DFT results

[DFT-PBEsol] MgZr3C in Pm-3m, no. 221: volume = 18.9 Å³/atom
[DFT-HSE06] MgV2S6 in C2/m, no. 12: calculated smallest direct gap = 1.616 eV
[r2SCAN+D3(BJ)] Hf2ZrSnSe8 in P3m1, no. 156: mean electron effective mass = 0.49 m_e
[MACE-MPA-0 (machine-learned potential)] La4Pt4SbAs3 in Imm2: formation energy = -1.28 eV/atom
[DFT-r2SCAN] Au2AlGaS4 in I-4, no. 82, in the Ag2AlGaS4 lattice (remark: doubtful): mean electronic relative permittivity = 7.633, long-wavelength refractive index (mean over directions) = 2.763
[PET-OMat-S (machine-learned potential)] RuGa2 in Fddd, no. 70, at 3 gigapascals: volume = 14.2 Å³/atom
[DFT-HSE06] ZrRuTe in F-43m, no. 216: calculated band gap = 1.74 eV
[DFT-r2SCAN] RbHPo in Amm2, no. 38: lattice constant a = 6.501 Å, lattice constant b = 6.110 Å, lattice constant c = 10.29 Å, density = 4.799 g/cm³, mean distance to the nearest neighbour = 2.393 Å, mean distance from Rb to its 4 nearest neighbours = 3.262 Å
[DFT-PBEsol] HfTaMg2 in P4/mmm: elastic constant C13 = 67.80 GPa, elastic constant C33 = 113.9 GPa, elastic constant C44 = 74.08 GPa, Drude plasma energy (mean over directions) = 4.738 eV, Drude plasma energy (in the basal plane) = 5.185 eV, Drude plasma energy (along c) = 3.686 eV
[DFT-r2SCAN] Zr6CB5 in P4/mmm: phonon-limited resistivity at 300 K = 12.4 μΩ cm
[DFT-PBEsol] CaMg3Zn in I4mm, no. 107: resistivity times mean free path, ρλ (along c) = 10.42 10⁻¹⁶ Ω m²
[PBEsol+D3] LiInS2 in R-3m, no. 166 (remark: doubtful): hole mass (harmonic mean over directions) = 0.671 m_e
[DFT-r2SCAN] Na2LiSbSe4 in I-4: lowest optical phonon at the zone centre (negative if imaginary) = 42.07 cm⁻¹, mean electronic relative permittivity = 4.945, long-wavelength refractive index (mean over directions) = 2.224
[DFT-PBEsol] In6TeS12 in R-3: formation energy = -0.33 eV/atom
[r2SCAN+SOC] Pt2AgCu5 in I4/mmm, no. 139: volume = 13.2 Å³/atom
[WC] MnGa in Pm-3m, no. 221: density of states within about 0.2 eV of the Fermi level = 0.838 states/eV per atom, mean Fermi velocity = 3.070 10⁵ m/s, spin polarisation near the Fermi level = -71.71 %, largest spin moment on one atom = 1.784 μB
[PBE0] Sr3P2 in C2/m, no. 12: calculated band gap = 2.82 eV
[PET-MAD-S 1.6 (machine-learned potential)] InGa4P4Sb in R3m, no. 160: shear modulus (Hill average) = 38.35 GPa, Young's modulus (Hill average) = 96.89 GPa, elastic constant C11 = 124.9 GPa, elastic constant C12 = 41.61 GPa, elastic constant C13 = 34.37 GPa, elastic constant C33 = 143.7 GPa
[DFT-r2SCAN] Ga2Al3As3Sb2 in Imm2, +1.5% biaxial strain in the (001) plane: energy relative to the unstrained cell = 3.627 meV/atom, mean in-plane stress, positive in tension = 1.503 GPa
[DFT-HSE06] Ti2NiAl3 in R-3m, no. 166, in the Ti2PdAl3 lattice: calculated band gap = 0.00 eV
[HISS] LaHS2 in P21/m, no. 11, uniaxial [100] strain of -3%, laterally clamped (remark: without LO-TO splitting): highest zone-center phonon frequency = 2788 cm-1
[EAM (force field)] MgWPd6 in P4/mmm, no. 123: elastic constant C44 = 51.43 GPa, Poisson's ratio (Hill average) = 0.391, longitudinal speed of sound in a polycrystal = 3.986 km/s, transverse speed of sound in a polycrystal = 1.686 km/s, elastic Debye temperature = 224.8 K
[DFT-PBEsol] ordered Cd0.5Zn0.5S in I-42d, no. 122: formation energy = -0.73 eV/atom
[DFT-r2SCAN] CsRbZnSe in F-43m, no. 216: mean electronic relative permittivity = 5.757, long-wavelength refractive index (mean over directions) = 2.399, birefringence (extraordinary less ordinary index) = 0.000